crystal; case; theory; remark; result
substrate-free HfO2 film with a thickness of 6 cation layers, cut parallel to the (010) plane of the polar Pca21 crystal; polar c axis, 1 NH substituting for O per face in a 26 Å² surface cell; one-shot HSE06 on r²SCAN+rVV10 orbitals and geometries; "not checked against measurements; the bare film is only metastable"; E_sub per O replaced by NH (referenced to the clean slab, NH3 consumed, H2O formed, negative if favored) 1.016 eV
free-standing (101) slab of tetragonal (P42/nmc) Hf0.5Zr0.5O2 with 5 cation layers; Miller indices referred to a 3.6 × 3.6 × 5.2 Å cell, alternating Hf and Zr planes, 2 O replaced by NH per 45 Å² cell on each surface; r²SCAN+rVV10; "not checked against measurements; the bare film is only metastable"; E_sub per O replaced by NH (referenced to the clean slab, NH3 consumed, H2O formed, negative if favored) 0.991 eV
substrate-free ZrO2 film with a thickness of 6 cation layers, cut parallel to the (100) plane of the polar Pca21 crystal; polar axis ∥ c, double-sided HF adsorption at 2 per 26 Å² per face; r²SCAN on r²SCAN+rVV10 geometries; "not checked against measurements; the bare film is only metastable"; reaction energy per HF taken up by the bare film (negative if exothermic) -1.939 eV